r2SCAN+rVV10 predicts that vacancy-compensated Ca-doped Pca2₁ Hf0.5Zr0.5O2, Ca on 6.25% of cation sites and vacancies on 3.12% of O sites (single-domain (111) epitaxial film at +2% in-plane biaxial strain, single Hf15Zr15Ca2O62 SQS, 1 ∥ long axis, 3 ∥ polarization defined relative to the fluorite phase) (remark: not checked against measurements) has a piezoelectric tensor element e33 of -0.85 C m⁻², a piezoelectric tensor element e31 of -1.25 C m⁻², a piezoelectric tensor element e32 of -1.66 C m⁻², a piezoelectric tensor element e15 of -0.10 C m⁻² and a piezoelectric tensor element e24 of 0.77 C m⁻².
r2SCAN+rVV10 predicts that a free-standing (001) film of 6 cation layers cut from antipolar orthorhombic (Pbca) ZrO2 (indexed on a 10.1 × 5.3 × 5.1 Å cell, at +1.5% biaxial strain, bare) (remark: not checked against measurements) has an in-plane normal stress of the equally strained bulk along the 5.34 Å lattice vector (positive in tension) of 7.30 GPa, a transverse in-plane stress in an equally strained bulk crystal (⊥ to the cell's 5.34 Å side, tension taken as positive) of 6.54 GPa, a magnitude of the in-plane shear stress along the 5.34 Å cell edge in the bulk crystal at the same strain of 0.02 GPa, a diagonal component of the surface stress tensor along the 5.34 Å cell edge (tension positive) of 0.41 N/m, a τ⊥ (surface stress normal to the 5.34 Å cell edge, tension positive) of -3.13 N/m and a surface shear stress magnitude along the 5.34 Å cell vector of 0.01 N/m.
transition-state theory on HSE06-D3(BJ)//r2SCAN+rVV10 predicts that tetrakis(dimethylamido)molybdenum adsorbed on AlN(0001), with NH2 on three in four of the top Al atoms and NH3 on the rest (1.00 nm² cell, gas at 10 Pa) (remark: not checked against measurements; the polar slab has an unscreened field) has a log10(θ) at adsorption-desorption equilibrium for the intact molecule, 250 °C, reactions ignored of -7.5.
r2SCAN gives H interstitial in amorphous In-Ga-O (In:Ga = 1:1) (mean for O sites in In2Ga2 coordination) (remark: a learned potential made the glass; not checked against measurements) a relative energy with respect to the average oxygen site, charge +1 of 0.18 eV.
RPBE//rev-vdW-DF2 predicts that the reaction Al(C2H5)F* → AlF* + C2H5* on Al-terminated γ-TiAl(110) (remark: this method puts whole depositions too far uphill) has a reaction energy relative to isolated adsorbed species, without coadsorbate interactions of 0.47 eV.
r2SCAN on HSE06 geometries gives Mn on Si's site in beta-Si3N4 (P63/m) (charge -1, spin 2, about Cs symmetry, nucleus: Si with 4 N at 1.69 to 1.75 Å, 3.1 Å from the atom with the most spin, mean of 2 alike) (remark: the isotropic part lacks core polarization) an A_iso(²⁹Si) of -6.22 MHz and a ²⁹Si dipolar hyperfine coupling T (A∥ = a_iso + 2T) of -0.65 MHz.
r2SCAN+rVV10 predicts that a 2-atom Ir cluster on Si(100)-(2×1), with one Cl on each dimer atom (lowest form found, including any reaction with the surface) (remark: this method missed its lab check; an atom lies within the surface; may include a change of the surface itself; includes the cost of raising sunken adatoms to the surface; it reacts with the surface, and a lower structure may well be missing) has an energy released per atom when isolated adatoms aggregate into the cluster (positive if exothermic) of 0.35 eV.
r2SCAN+rVV10 predicts that a parallel HfSe2 homobilayer with the stacking sequence AbC BcA (stacking sequence read from the bottom up, capital letters denote anions) (remark: not checked against measurements) has a relative energy with respect to AbC AbC stacking of 23.75 meV per unit cell.
r2SCAN+rVV10 with HSE06 band edges gives chlorine replacing oxygen (Cl_O) in alpha-tin monoxide (chemical potentials referenced to the elemental phases) (remark: an unsure finite-size correction; not converged with the cell's size; not checked against measurements) a midgap formation energy of 3.36 eV and a favoured charge state with the Fermi energy at the middle of the band gap of 1 e.
one-shot HSE06 on r2SCAN+rVV10 orbitals and geometries gives a free-standing Hf0.5Zr0.5O2 slab (parent phase: polar orthorhombic Pca21, orientation: (101), cation layers: 8) (polar axis c, Hf and Zr in alternate planes, with 1 × (O²⁻ added on the positive face and O²⁻ taken off on the negative face) per 37 Å² cell) (remark: not checked against measurements; includes the effect of the field from its faces' net charge; it may have no barrier to the lower form; only metastable) a surface excess energy per unit area relative to the parent crystal, averaged over both sides of 1.990 J/m2, a ΔE vs. bulk monoclinic (P21/c) of 637.6 meV per cation and a total-energy difference from the pristine slab per charge pair introduced at the surfaces (negative = stabilizing) of 0.860 eV.
r2SCAN+rVV10 predicts that HF adsorbed on fluorinated wurtzite ZnO(0001), with 5.6 bridging F per nm² (coverage 0.92 per nm², intact) (remark: the slab has an unscreened polarization field; a bond of the surface opens) has a shortest bond length between an F atom of the adsorbate and an Zn atom of the surface of 2.03 Å, a shortest F-H···F hydrogen bond length, from the adsorbate's H to the acceptor of 1.24 Å and a largest-magnitude change in F-H bond length on adsorption (signed) of 0.143 Å.
r2SCAN predicts that an In atom (bonded to 5 O and 1 H; to 5 O without the defect; 2.01 Å from the defect) at interstitial H (charge -1; as H on metal; nearest metals In at 2.0 Å, In at 2.0 Å, In at 2.5 Å, In at 3.0 Å and Zn at 3.1 Å) in amorphous InGaZnO_x (In/Ga/Zn molar ratio 10/1/1) (remark: such values missed their lab check, which had only other elements; a learned potential made the glass; usually not the lowest form at this charge) has a ¹¹⁵In nuclear quadrupole coupling constant (C_Q) of 106 MHz and an EFG asymmetry parameter η of 0.71.
r2SCAN+rVV10 gives the reaction Si-Si + HF → Si-F + H-Si of one molecule with one Si-Si bond in amorphous hydrogenated silicon carbide (a-SiC:H) containing 42 at.% hydrogen (Si40C44H60 model) (local environment of one typical 2.21 Å bond: 1 H, 2 C and 1 Si around the attacked Si, 3 C and 1 Si around the departing Si, with angles of 88°, 100° and 115° to the bond at the latter) (remark: the glass is a bond-switching model; other bonds change too; the attacked bond doesn't fully break) a zero-point correction to ETS, with the free gas and the empty glass as reference of -0.04 eV and a zero-point energy correction to the reaction energy (relative to the free gas and the empty glass) of 0.08 eV.
r2SCAN+rVV10 gives the etch step (*CH2)(*O)2SiF + HF(g) + NH3(g) → (*CH2)(*O)SiF2 + *OH + NH3(g) (HF breaking the Si-O back bond, with NH3 as the proton's relay; CH2 in place of one of the site's O neighbours) on hydroxylated (101) face of α-cristobalite (SiO2) bearing 4.9 Q³ silanols per nm² (supercell cross-section 1.63 nm²) (remark: this method missed its lab check on barriers) a saddle-point energy relative to the separated-reactant asymptote of -0.51 eV and a reverse activation barrier measured from an intermediate state of 0.13 eV.
r2SCAN + Boltzmann transport with a constant relaxation time gives Y2Pt (Pnma) (relaxed using the r2SCAN functional, b the shortest axis and c the longest) (remark: this method missed its lab check on Hall coefficients for a constant mean free path; so anisotropic that a polycrystal's value can lie far from the mean) an ordinary low-field Hall coefficient RH for B ∥ a at 295 K (negative for electrons) of -1.99 ×10⁻¹⁰ m³/C, an ordinary Hall coefficient R0 at 295 K in a weak field parallel to b (negative for electron-like carriers) of -11.8 ×10⁻¹⁰ m³/C, an ordinary Hall resistivity per unit field ρH/B at 295 K for weak B along c (negative for electron-like conduction) of 1.08 ×10⁻¹⁰ m³/C and a directionally averaged low-field Hall coefficient R0 at T = 295 K of -4.23 ×10⁻¹⁰ m³/C.
r2SCAN+rVV10//rev-vdW-DF2 gives the reaction CH3C(O)O* → CH2C(O)O* + H* on Mo(321) (remark: not checked against measurements) a reaction energy relative to isolated adsorbed species, without coadsorbate interactions of -0.45 eV.
HISS predicts that W on Ga's site with added F near the interface of amorphous SiO2 on amorphous InGaZnO4 (model 2) (2.5 Å into the amorphous InGaZnO4 from interface 1) (remark: one site in one model; the glass itself may hold the carrier; includes a wider rearrangement of the stack; the same calculation in HSE06 missed its lab check) has an ε(+2/+1) − E_VBM, a-InGaZnO4 of 2.89 eV.
rev-vdW-DF2//r2SCAN+rVV10 predicts that tricarbonyl(1,3-cyclohexadiene)ruthenium adsorbed on bare α-MoO3(010) (0.77 intact molecules per nm²) (remark: not checked against measurements; the gap nearly closes, so it's sensitive to the cell and method) has an Ead (negative values indicate attraction to the surface) of -0.46 eV.
spin-polarized r2SCAN+rVV10 on geometries relaxed without spin predicts that tetragonal-phase (P4mm) BaTiO3(001) with RuO2-terminated SrRuO3(001) top and bottom contacts shorted together (17 cation planes thick, ending in BaO, cubic perovskite SrRuO3 strained to fit the film, abrupt single-domain model, with Ca in place of all the outermost cations at its top interface, polarized away from the top interface) (remark: the same calculation in HSE06 missed its lab check; sensitive to spin; a band edge is near the Fermi level in r2SCAN+rVV10, so carriers may spill into the film) has an electron barrier Φe at the interface with negative bound polarization charge of 0.92 eV, an electron Schottky barrier height with polarization pointing toward the interface of 0.21 eV, a hole barrier height for polarization directed away from the interface of 1.29 eV and a Φp (P pointing toward the interface) of 1.99 eV.
LC-ωPBE-D3(BJ)/SMD//B3LYP-D4 gives the aqueous cleavage of the Sn-O bond of Sn(OH)3-OSn(OH)3 (a cluster model of SnO2) by NH3 (3 further explicit waters, etchant at 1 mol/L, a path on which the metal first binds the new group) (remark: this method missed its lab check; the change with temperature is unreliable; the metal has fewer neighbors than in many solids, so may react far more easily than its film; the metal may hold too few waters; ωB97M-V's barriers on metals are below measured ones; forms with a further bridge, which can be much lower, were left out) a log10 of the Eyring rate constant per bond (s⁻¹) at 80 °C and 1 M etchant of 4.3.
rev-vdW-DF2 predicts that Mo(HF)(NH)F3 on β-Mo2N(001) with both Mo and N atoms in the terminating layer has a shortest bond between an Mo atom of the adsorbate and an Mo atom of the surface of 2.78 Å, a closest F(ads)–Mo(surf) contact of 2.11 Å, a closest N(ads)–Mo(surf) contact of 2.04 Å, a length of the longest Mo-F bond within the adsorbed species of 2.49 Å, a F-H bond length of the adsorbed species of 0.95 Å and a Mo-N bond length of the adsorbed species of 1.85 Å.
LDA predicts that NaCl-type MgO with 2 Be substituted for Mg per 16 formula units (one quasi-random cell, (111) film clamped to the lattice of NbN, space group P1, pseudocubic axes a ≤ b ≤ c) (remark: not checked against measurements) has an a-axis length of 4.250 Å, a b lattice parameter of 4.256 Å, a c-axis length of 4.291 Å, a volume per formula unit of 19.34 Å3 and a largest absolute difference between a cell angle and 90° of 3.4 deg.
r2SCAN gives an O atom (bonded to 3 In and 1 Ga; 3.35 Å from the defect) at an O vacancy (charge +2; the missing O was bonded to 3 In and 1 Ga; nearest metals In at 2.1 Å, Ga at 2.1 Å, In at 2.4 Å, In at 2.7 Å and Ga at 3.1 Å) in amorphous indium-gallium oxide (2:1 In:Ga) (remark: such values missed their lab check; a learned potential made the glass) a C_Q (e²qQ/h) of ¹⁷O of -2.93 MHz and an EFG asymmetry parameter η of 0.79.
HSE06 (partly with r2SCAN force constants) + T-matrix and Boltzmann transport predicts that aluminum replacing boron (Al_B) in c-boron nitride (charge state 0, 1×10²⁰ defects per cm³) (remark: the same calculation in r2SCAN missed its lab check) has a lattice thermal conductivity (LTC) at T = 200 K of 943 W/(m·K), a lattice thermal conductivity (LTC) at T = 400 K of 378 W/(m·K) and a lattice thermal conductivity (LTC) at T = 600 K of 301 W/(m·K).